According to r2SCAN+rVV10, ZrSnO4 (P2_1/c) (remark: doubtful: the cell and its end members may not have kept one structure) has an energy relative to the composition-weighted average of SnO2 and ZrO2 in their Pa-3 forms of 57.36 meV atom⁻¹.